Computed values

Q: What does GGA-PBEsol give for a free-standing 2D crystal of ordered GaSe$_{0.5}$S$_{0.5}$ (remark: doubtful)?
A: The ionization energy is 6.2 eV.